Computed values

Q: What does DFT-HSE06 give for α-WO3(100) (P4/ncc) (13.4 Å thick layer)?
A: The ionization energy is 9.7 eV.